First-principles data

At the r²SCAN level, Zn8RhTi7N16 in P1 shows a shear elastic modulus of 53 GPa and a modulus of elasticity of 145 GPa.

At the r²SCAN level, Dy2Ho2Ir3 in R-3m shows a shear elastic modulus of 46 GPa and a modulus of elasticity of 122 GPa.

At the r²SCAN+U level, Sr4CoTaO8 in Cmmm shows a shear elastic modulus of 84 GPa and a modulus of elasticity of 211 GPa.

According to r²SCAN+rVV10, Pb5Zr4TiO15 in Cm has a shear elastic modulus of 55 GPa and a modulus of elasticity of 146 GPa.

According to r²SCAN, Nb3C2 in Immm has a shear elastic modulus of 134 GPa and a modulus of elasticity of 336 GPa.

At the r²SCAN level, ZnBeTe2 in I-42d shows a shear elastic modulus of 33 GPa and a modulus of elasticity of 82 GPa.

At the r²SCAN level, Ba5Sb2O2 in C2/m shows a shear elastic modulus of 16 GPa and a modulus of elasticity of 40 GPa.

According to r²SCAN+U, Fe8O9 in P-1 has a shear elastic modulus of 68 GPa and a modulus of elasticity of 178 GPa.

At the r²SCAN level, BiAl(BO3)2 in R-3 shows a shear elastic modulus of 81 GPa and a modulus of elasticity of 210 GPa.

According to r²SCAN+U+rVV10, orthorhombic yttrium chromite has a shear elastic modulus of 107 GPa and a modulus of elasticity of 275 GPa.

At the r²SCAN level, Sc3Rh5B2 in P4/mbm shows a shear elastic modulus of 93 GPa and a modulus of elasticity of 239 GPa.

According to r²SCAN, K2Pb2Ge2O7 in P-3 has a shear elastic modulus of 24 GPa and a modulus of elasticity of 61 GPa.

According to r²SCAN, NaScGe2O6 in C2/c has a shear elastic modulus of 49 GPa and a modulus of elasticity of 122 GPa.

According to r²SCAN+rVV10, AlSiSe3 in P-31m has a shear elastic modulus of 21 GPa and a modulus of elasticity of 54 GPa.

According to r²SCAN, Co2P5O16 in P2/c has a shear elastic modulus of 46 GPa and a modulus of elasticity of 110 GPa.

According to r²SCAN, Co2MnAl in P4/mmm has a shear elastic modulus of 112 GPa and a modulus of elasticity of 276 GPa.